Computed values

amorphous CaMgSi2O6, reaction Ca-O + HF → Ca-F + H-O of one molecule with one Ca-O bond, at one 2.45 Å bond picked for a low product, with the attacked Ca bonded to 5 O, and the leaving O to 1 Si, 1 Mg and 1 Ca at angles of 98° and 137° to the bond | r2SCAN+rVV10 (remark: this method missed its lab check on reaction energies; a learned potential made the glass; other bonds change too; the search is unsure in glasses with a metal; the molecule falls apart with no barrier) | free energy of reaction (each gas at 1 bar, 25 °C) -1.36 eV | free energy of reaction (each gas at 1 bar, 400 °C) -0.78 eV | free energy of reaction (each gas at 1 bar, 900 °C) -0.02 eV
a-ZrO2, reaction Zr-O + CH3OH → Zr-OCH3 + H-O of one molecule with one Zr-O bond, attack on the Zr of an ZrO7 unit at one 2.01 Å bond chosen for a low saddle point, leaving O shared by 2 Zr with a bridging angle of 150° | r2SCAN+rVV10 (remark: this method missed its lab check on reaction energies; a learned potential made the glass; other bonds change too; the search is unsure in glasses with a metal; the molecule falls apart with no barrier; includes a lasting rearrangement of the glass) | free energy of reaction (each gas at 1 bar, 25 °C) 0.44 eV | free energy of reaction (each gas at 1 bar, 400 °C) 1.22 eV | free energy of reaction (each gas at 1 bar, 900 °C) 2.20 eV
amorphous InGaZnO4, reaction In-O + HBr → In-Br + H-O of one molecule with one In-O bond, at one 2.09 Å bond picked for a low transition state, with the attacked In bonded to 5 O, and the leaving O to 1 Zn and 2 In at angles of 93° and 132° to the bond | r2SCAN+rVV10 (remark: this method missed its lab check on reaction energies; a learned potential made the glass; other bonds change too; the search is unsure in glasses with a metal; the molecule falls apart with no barrier; includes a lasting rearrangement of the glass) | free energy of reaction (each gas at 1 bar, 25 °C) 0.25 eV | free energy of reaction (each gas at 1 bar, 400 °C) 0.86 eV | free energy of reaction (each gas at 1 bar, 900 °C) 1.64 eV
amorphous Al2SiO5, reaction Si-O + HCl → Si-Cl + H-O of one molecule with one Si-O bond, at one 1.61 Å bond picked as typical, with the attacked Si bonded to 4 O, and the leaving O to 2 Si at an angle of 144° to the bond | r2SCAN+rVV10 (remark: this method missed its lab check on reaction energies; a learned potential made the glass; other bonds change too; the search is unsure in glasses with a metal; includes a lasting rearrangement of the glass) | free energy of reaction (each gas at 1 bar, 25 °C) 2.57 eV | free energy of reaction (each gas at 1 bar, 400 °C) 3.17 eV | free energy of reaction (each gas at 1 bar, 900 °C) 3.93 eV
phosphosilicate glass (P/Si molar ratio 0.125, simulated as Si32P4O74), reaction P-O + HBr → P-Br + H-O of one molecule with one P-O bond, for one 1.55 Å bond taken as typical, with O (linking 1 P and 1 Si at 152°) displaced from the attacked P (4-fold coordinated by O) | r2SCAN+rVV10 (remark: this method missed its lab check on reaction energies; the glass is a bond-switching model) | free energy of reaction (each gas at 1 bar, 25 °C) 1.80 eV | free energy of reaction (each gas at 1 bar, 400 °C) 2.42 eV | free energy of reaction (each gas at 1 bar, 900 °C) 3.21 eV
amorphous SiO2 with one OH group per six Si atoms (Si36O75H6 model), reaction Si-OH + H2S → Si-SH + H2O of one molecule with one Si-OH bond, for a representative 1.61 Å bond between the Si under attack (bound to 4 O) and the leaving-group O (bound to 1 H and 1 Si, bond angle 117°) | r2SCAN+rVV10 (remark: this method missed its lab check on reaction energies; the glass is a bond-switching model) | free energy of reaction (each gas at 1 bar, with the by-product removed to the gas, 25 °C) 0.83 eV | free energy of reaction (each gas at 1 bar, with the by-product removed to the gas, 400 °C) 0.83 eV | free energy of reaction (each gas at 1 bar, with the by-product removed to the gas, 900 °C) 0.81 eV
amorphous GeSe2, reaction Ge-Se + HCl → Ge-Cl + H-Se of one molecule with one Ge-Se bond, at one 2.36 Å bond picked as typical, with the attacked Ge bonded to 4 Se, and the leaving Se to 2 Ge at an angle of 102° to the bond | r2SCAN+rVV10 (remark: this method missed its lab check on reaction energies; a learned potential made the glass) | free energy of reaction (each gas at 1 bar, 25 °C) 0.86 eV | free energy of reaction (each gas at 1 bar, 400 °C) 1.40 eV | free energy of reaction (each gas at 1 bar, 900 °C) 2.08 eV
a-GeS2, reaction S-S + NH3 → S-NH2 + H-S of one molecule with one S-S bond, at one 2.06 Å bond picked as typical, with the attacked S bonded to 2 S, and the leaving S to 1 S and 1 Ge at an angle of 96° to the bond | r2SCAN+rVV10 (remark: this method missed its lab check on reaction energies; a learned potential made the glass) | free energy of reaction (each gas at 1 bar, 25 °C) 0.64 eV | free energy of reaction (each gas at 1 bar, 400 °C) 1.21 eV | free energy of reaction (each gas at 1 bar, 900 °C) 1.93 eV
carbon-doped oxide (SiCOH) with one CH3 for every three Si (amorphous Si30C10O55H30 model), reaction Si-O + H2S → Si-SH + H-O of one molecule with one Si-O bond, at one 1.63 Å bond selected for a low product energy, attacked Si coordinated by 3 O and 1 C, leaving O by 2 Si, Si–O–Si angle 151° | r2SCAN+rVV10 (remark: this method missed its lab check on reaction energies; the glass is a bond-switching model) | free energy of reaction (each gas at 1 bar, 25 °C) 0.57 eV | free energy of reaction (each gas at 1 bar, 400 °C) 1.15 eV | free energy of reaction (each gas at 1 bar, 900 °C) 1.88 eV
a-GeSe, reaction Ge-Se + HCl → Ge-Cl + H-Se of one molecule with one Ge-Se bond, attack on Ge bonded to 4 Se, cleaving one typical 2.4 Å bond to Se that bridges 2 Ge at 98° | r2SCAN+rVV10 (remark: this method missed its lab check on reaction energies; a learned potential made the glass) | free energy of reaction (each gas at 1 bar, 25 °C) 1.29 eV | free energy of reaction (each gas at 1 bar, 400 °C) 1.84 eV | free energy of reaction (each gas at 1 bar, 900 °C) 2.54 eV
carbon-doped oxide (SiCOH) with one CH3 per Si (amorphous Si22C22O33H66 model), reaction Si-CH3 + H2S → Si-SH + CH4 of one molecule with one Si-CH3 bond, 1.84 Å bond selected for a low-energy activated complex, first shell of 3 O and 1 C for the attacked Si, 3 H and 1 Si for the leaving C, Si–C–neighbor angles 111°, 111°, 112° | r2SCAN+rVV10 (remark: this method missed its lab check on reaction energies; the glass is a bond-switching model) | free energy of reaction (each gas at 1 bar, with the by-product removed to the gas, 25 °C) -0.57 eV | free energy of reaction (each gas at 1 bar, with the by-product removed to the gas, 400 °C) -0.51 eV | free energy of reaction (each gas at 1 bar, with the by-product removed to the gas, 900 °C) -0.42 eV
densified amorphous SiO2, reaction Si-O + NH3 → Si-NH2 + H-O of one molecule with one Si-O bond, at one 1.65 Å bond picked for a low transition state, with the attacked Si bonded to 4 O, and the leaving O to 2 Si at an angle of 123° to the bond | r2SCAN+rVV10 (remark: this method missed its lab check on reaction energies; the glass is a bond-switching model) | free energy of reaction (each gas at 1 bar, 25 °C) 0.31 eV | free energy of reaction (each gas at 1 bar, 400 °C) 0.92 eV | free energy of reaction (each gas at 1 bar, 900 °C) 1.68 eV
amorphous hydrogenated silicon carbide (a-SiC:H) containing 42 at.% hydrogen (Si40C44H60 model), reaction Si-C + HBr → Si-Br + H-C of one molecule with one Si-C bond, at one 1.88 Å bond picked as typical, with the attacked Si bonded to 3 C and 1 Si, and the leaving C to 2 H and 2 Si at angles of 101°, 113° and 116° to the bond | r2SCAN+rVV10 (remark: this method missed its lab check on reaction energies; the glass is a bond-switching model) | free energy of reaction (each gas at 1 bar, 25 °C) 0.88 eV | free energy of reaction (each gas at 1 bar, 400 °C) 1.44 eV | free energy of reaction (each gas at 1 bar, 900 °C) 2.16 eV
amorphous In2O3, reaction In-O + H2S → In-SH + H-O of one molecule with one In-O bond, at one 2.32 Å bond picked for a low product, with the attacked In bonded to 5 O, and the leaving O to 4 In at angles of 90°, 105° and 135° to the bond | r2SCAN+rVV10 (remark: this method missed its lab check on reaction energies; a learned potential made the glass; other bonds change too; the search is unsure in glasses with a metal; the molecule falls apart with no barrier; includes a lasting rearrangement of the glass) | free energy of reaction (each gas at 1 bar, 25 °C) 1.53 eV | free energy of reaction (each gas at 1 bar, 400 °C) 2.21 eV | free energy of reaction (each gas at 1 bar, 900 °C) 3.10 eV
amorphous La2Si2O7, reaction Si-O + H2 → Si-H + H-O of one molecule with one Si-O bond, at one 1.63 Å bond picked as typical, with the attacked Si bonded to 4 O, and the leaving O to 1 Si and 2 La at angles of 103° and 134° to the bond | r2SCAN+rVV10 (remark: this method missed its lab check on reaction energies; a learned potential made the glass; other bonds change too; the search is unsure in glasses with a metal) | free energy of reaction (each gas at 1 bar, 25 °C) 2.70 eV | free energy of reaction (each gas at 1 bar, 400 °C) 3.17 eV | free energy of reaction (each gas at 1 bar, 900 °C) 3.81 eV